Simulation summary

gaseous Pt(MeCp)Me2 (name: dimethyl(methylcyclopentadienyl)platinum) was studied in ωB97M-V without VV10//ωB97X-D3(BJ), where its permanent electric dipole moment equals 2.76 D. Within r²SCAN+rVV10, C2F6 adsorbed on bare Cu(111) (coverage 1.14 per nm², intact) is found to have a surface deformation energy of 0.00 eV, an energy cost of distorting the adsorbate from its free geometry to its adsorbed geometry of 0.00 eV, an interaction energy of adsorbate and substrate frozen in their adsorbed geometries of -0.27 eV and a change in nonlocal dispersion energy on adsorption of -0.22 eV. gaseous Os(OH)2 (name: dihydroxoosmium) was studied in binary-encounter-Bethe (BEB) theory on Hartree-Fock orbitals with an ωB97M-V threshold (remark: not checked against measurements; its ionization threshold is unsure; Hartree-Fock's electronic state may differ from DFT's; a ground state's spin is unsure), where its peak total electron-impact ionisation cross-section equals 8.89 Å² and its electron impact energy at maximum σ_ion equals 84 eV. Within DD-r²SCAN, a hydrogen interstitial in wurtzite ZnO (minimum-energy configuration at every charge state) (remark: not checked against measurements) is found to have a trace of the relaxation volume tensor for q = +1, E_F at the VBM of 8.9 Å³, a relaxation volume in charge state +1 with the Fermi level at the conduction band minimum of 11.3 Å³, a ∂E^f/∂ε_biax, (001) plane, tensile ε > 0, q = +1, E_F = VBM of -94 meV/% and a strain derivative of the defect formation energy under uniaxial tension along [100], charge state +1, Fermi level at the VBM of -26 meV/%. Within r²SCAN+rVV10, a shorted Hf0.5Zr0.5O2-based FeCAP (Pca21 phase, (001) orientation) with MoSi2(001) electrodes terminated by silicon (8 cation planes thick, ordered alloy, tetragonal MoSi2 strained to fit the film, abrupt single-domain model, polarization counted from cubic fluorite, polarized from bottom to top, with one O moved from the film's outermost layer into the electrode at the bottom interface, one per 53 Å², neutral cell, planes counted from the interface that the polarization points away from) (remark: not checked against measurements) is found to have a shift of the local bands in cation layer 7 caused by the defect, measured from the Fermi energy of -0.05 eV and a shift of the local bands in cation layer 8 caused by the defect, measured from the Fermi energy of -0.02 eV. Within rev-vdW-DF2, SiCl3OCH(CH3)2(ads) → CH3CH(CH3)O(ads) + SiCl3(ads) on C49-TiSi2(021) (Si termination, a < c < b) (remark: not checked against measurements) is found to have a ΔE_r (each adsorbed species calculated separately) of -0.96 eV. Within r²SCAN+rVV10, MoO2Cl2 adsorbed on a full inhibitor layer of acetylacetone (enol) (bound by Hacac → C5H7O2* + ½ H2; 2.7 per nm²), less one molecule per cell, on bare Co(0001) (1.47 nm² cell) (remark: not checked against measurements) is found to have an adsorption energy for molecular (undissociated) adsorption, negative if favourable of -2.51 eV. LaIrAs [I41md] (r2SCAN structure) was studied in LAK, where its product of bulk resistivity and electron mean free path for current along a, with constant mean free path equals 19.5 ×10⁻¹⁶ Ω m², its product of bulk resistivity and electron mean free path for current along c, with constant mean free path equals 28.9 ×10⁻¹⁶ Ω m² and its resistivity scaling figure of merit ρλ (constant-λ approximation, from orientation-averaged σ) equals 21.8 ×10⁻¹⁶ Ω m². Within transition-state theory on rev-vdW-DF2//r²SCAN+rVV10, MoO2Cl2 adsorbed on a full inhibitor layer of (dimethylamino)trimethylsilane (bound by SiMe3(NMe2) → SiC3H9* + C2H6N*; 0.7 per nm²) on dried amorphous SiO2 surface exposing strained Si sites (free OH density 1.4 nm⁻²) (at a gas pressure of 10 Pa, in a 1.45 nm² simulation cell) (remark: not checked against measurements; one patch of a glass that a learned potential made; the slab has a lower form; with estimated vibrations) is found to have a log10(equilibrium coverage) of the molecularly adsorbed species at 400 °C, as a fraction of sites and with reactions neglected of -7.7. the proton dissociation step [Co(NH3)(H2O)5]^2+ <=> [Co(NH3)(OH)(H2O)4]^+ + H^+ in water was studied in PBE0-D3(BJ)/SMD//B3LYP-D4 with 12 explicit outer waters (remark: the same calculation in ωB97M-V/SMD missed its lab check; the method's mean absolute error on like measurements is 2.2 log units; a structure keeps a stray imaginary mode), where its pK_a at 25 °C equals 7.4. Within r2SCAN, an O atom (bonded to 4 In; 3.89 Å from the defect) at an O vacancy holding one H (charge +1; as H on metal; the missing O was bonded to 3 In and 1 Ga; nearest metals In at 2.0 Å, Ga at 2.0 Å, In at 2.7 Å, In at 3.3 Å and Ga at 3.6 Å) in a-In–Ga–Zn–O with cation ratio In:Ga:Zn = 2:1:1 (remark: such values missed their lab check; a learned potential made the glass) is found to have a ¹⁷O C_Q of 1.66 MHz and a quadrupole asymmetry parameter η of 0.14. Within scalar-relativistic r²SCAN, a pair of neutral Mo and Rh atoms in vacuum (lowest-energy electronic solution found, classical scattering integral over the repulsive part of the pair potential, Mo impact on Rh at rest, energy as E_lab) (remark: not checked against measurements) is found to have a stopping cross section due to elastic nuclear collisions at 193 eV of 430 eV Å², a stopping cross section due to elastic nuclear collisions at 580 eV of 869 eV Å², a stopping cross section due to elastic nuclear collisions at 1932 eV of 1710 eV Å² and a stopping cross section due to elastic nuclear collisions at 5797 eV of 2770 eV Å². Within PBEsol ΔSCF on r²SCAN+rVV10 geometries, an N atom (bonded to C and N, and to Ru of the surface) of intact adsorbed 1,2,4-triazole on O(2×2)/Ru(0001) surface with hcp-site O at 1/4 ML coverage (adsorbed at an areal density of 0.99/nm²) (remark: not checked against measurements) is found to have a core-level N 1s binding-energy shift (relative to N bonded to C and N in gaseous triazole, after adding the adsorbate-free surface's work function) of -0.45 eV. a rutile TiO2 supercell (8 formula units) containing 1 oxygen vacancy and 2 Y substituting for Ti (lowest-energy config. found, fully strained (101) epi film on RuO2, SG P1) was studied in HSE06 on r²SCAN+rVV10 geometries (remark: not checked against measurements; the rutile cell is partly reconstructed), where its calculated band gap equals 4.21 eV. Within DD-r²SCAN, substitutional tantalum on the zirconium site in monoclinic ZrO2 (minimum-energy configuration at every charge state) (remark: not checked against measurements) is found to have a minimum eigenvalue of the elastic dipole tensor P(q = +1), electron chemical potential at the VBM (positive for a defect that expands the host) of -9.3 eV, an elastic dipole P_mid (intermediate eigenvalue, positive for outward expansion of the crystal), charge +1, E_F = VBM of -5.4 eV and a largest elastic dipole eigenvalue at charge +1, Fermi energy at the valence-band maximum (positive if the lattice expands) of -3.5 eV. MoCl5 adsorbed on a full inhibitor layer of 3-hexyne (bound by hexyne → C6H9* + ½ H2; 3.0 per nm²) on bare Pt(111) (1.67 nm² cell) was studied in r²SCAN+rVV10 (remark: the adsorbed precursor is ionized, so this holds only at about one per cell), where its closest Cl···H contact, Cl of the molecule to H of an inhibitor equals 2.65 Å, its precursor Mo height above the top non-hydrogen atom of the undisturbed layer equals 2.0 Å and its adsorbate net charge from Bader analysis equals -0.76 e. Within r²SCAN+rVV10, an N atom (in C9H24HfN3; bonded to 2 C and Hf; one of 3 alike) of the adsorbed product of the step Si-H* + Hf(NEtMe)4 → Si-Hf(NEtMe)3* + HNEtMe on Si(111) with a full monolayer of H, one bound to each top Si atom (adsorbed at an areal density of 0.87/nm²) (remark: the product may have lower forms) is found to have a N-C bond distance of 1.45 Å, a N-Hf bond distance of 2.01 Å and a height h above the top non-H atom of the adsorbate-free slab of 3.8 Å. Within r2SCAN, substitutional germanium on the gallium site adjacent to a missing nitrogen atom in wurtzite GaN (charge 0, atom: Ga with 3 N at 1.96 to 1.98 Å, 1.8 Å from the defect) (remark: the vacancy's electrons may be shared out unevenly) is found to have a ground-state partial charge on gallium from Bader analysis of 1.21 e and a shift in the QTAIM atomic charge of Ga from its value in the defect-free crystal of -0.40 e. Within HSE06 on r²SCAN geometries, 90° Shockley partials in cadmium telluride CdTe [F-43m] (Burgers vector 1/6⟨112⟩, line along ⟨110⟩, glide plane (111), core structure: glide set, unreconstructed, dipole array with cores 22 Å apart) (remark: the same calculation in r2SCAN missed its lab check; the cell has little or no gap, so it may not be converged; the structures' cores lie at unlike spacings) is found to have a ΔE_core per unit dislocation length, referenced to the structure most stable in r2SCAN, averaged over the Cd-core and Te-core dislocations of 0.005 eV/Å. an NbOI2-type monolayer of NbOCl2 (relaxed from a polar start) was studied in r2SCAN (remark: the same calculation in r2SCAN+rVV10 missed its lab check), where its polar displacement of the metals along the metal-oxygen chain axis equals 0.133 Å. Within PBEsol, substitutional Y on the Ir site at the 1/2⟨110⟩ 60° dislocation in Ir [Fm-3m] (Burgers vector b = 1/2⟨110⟩, ξ = ⟨110⟩, glide on (111), linear defect density of 1 per 8.1 Å) is found to have an Y nearest-neighbour distance at the dislocation core of 2.74 Å, a net charge of Y at the dislocation core from Löwdin population analysis of -0.25 e, a distance r from the core center, most stable site of 4.2 Å and a ΔV/V (Voronoi) of its most favorable site in the clean core of 8.2 %. Within HSE06 (relaxed in HSE06), oxygen interstitial (O_i) in amorphous In-Ga oxide with In:Ga = 1:1 (at a site where it rests at charge 0 as a peroxide ion, with O bonded to In at 2.19 Å, In at 2.24 Å, Ga at 2.33 Å, and O bonded to Ga at 1.87 Å, In at 2.36 Å) (remark: a learned potential made the glass; not checked against measurements, and a related check on crystals missed; one site in one model) is found to have an effective correlation energy U of -0.26 eV. Within transition-state theory on HSE06-D3(BJ)//r²SCAN+rVV10, the reaction Hf(OtBu)4 → Hf(OtBu)3* + OtBu* (Hf(OtBu)4 = tetrakis(tert-butoxo)hafnium) on OH-terminated amorphous Al2O3 (7.2 OH nm⁻²) (at a gas pressure of 10 Pa, in a 2.22 nm² simulation cell) (remark: r2SCAN+rVV10 missed its lab check on sticking probabilities; includes a surface proton's move; one patch of a glass that a learned potential made; the saddle may be that of another motion; the slab has a lower form; with estimated vibrations) is found to have a log10 of the rate constant from the adsorbed state in s⁻¹ at 250 °C of 6.1. antipolar orthorhombic HfO2 (Pbca) with 12.5 cat.% La, 6.25 cat.% Ce and charge-compensating oxygen vacancies (3.12% of O sites) (zero pressure, one Hf26La4Ce2O62 SQS) was studied in r2SCAN (remark: not checked against measurements), where its shortest pseudocubic lattice parameter equals 5.115 Å, its intermediate edge length of the pseudocubic cell equals 5.181 Å and its max(a_pc, b_pc, c_pc) equals 5.305 Å.